Computed values

At the rev-vdW-DF2 level, a single sulfur atom substituted into the copper lattice 3.6 Å beneath the (100) face shows a signed vertical distance of S above the clean slab's top atoms of -3.67 Å, a S displacement from the ideal lattice site of 0.11 Å, a nearest-neighbor S–Cu distance of 2.49 Å, an atoms-in-molecules (AIM) charge of sulfur of -0.62 e and a maximum relaxation distance of any host atom of 0.08 Å. At the ωB97M-V//ωB97X-D3(BJ) level, an intermediate of the gas-phase protolysis Ru(dmpd)2 + HCl → Ru(dmpd)Cl + Hdmpd (singlet, whose only reacting bonds are the old Ru-C and the new H-C; Hdmpd: 2,4-dimethyl-1,3-pentadiene, dmpd: 2,4-dimethylpentadienyl) (remark: not checked against measurements) shows a relative enthalpy at 298 K (vs. separated reactants) of 34.2 kJ mol⁻¹. According to r2SCAN+rVV10, the reaction [C2H5O]* + HfCl4 → Cl* + [C2H5O]HfCl3 at a full inhibitor layer of ethanol (bound by EtOH → C2H5O* + ½ H2; 5.9 per nm²) on bare molybdenum(110) (in-plane cell area 1.54 nm²) has a length of the reacting Hf–O bond in the transition-state structure of 1.89 Å, a length of the reacting Hf–Cl bond in the transition-state structure of 3.03 Å and a length of the reacting Cl–Mo bond in the transition-state structure of 2.79 Å. According to DFT-r2SCAN, a Ga atom (bonded to 4 O; 3.62 Å from the defect) at an O vacancy (charge +2; the missing O was bonded to 2 In and 1 Ga; nearest metals Ga at 2.0 Å, Ga at 2.4 Å, In at 2.4 Å, In at 3.0 Å and Ga at 3.0 Å) in amorphous phase of In-Ga-Zn-O with 1:3:2 cation stoichiometry (remark: such values missed their lab check; a learned potential made the glass; includes a lasting rearrangement of the glass) has a ⁷¹Ga quadrupole coupling C_Q (eQV_zz/h) of -13.0 MHz and an asymmetry η$_{Q}$ of the quadrupole coupling tensor of 0.75.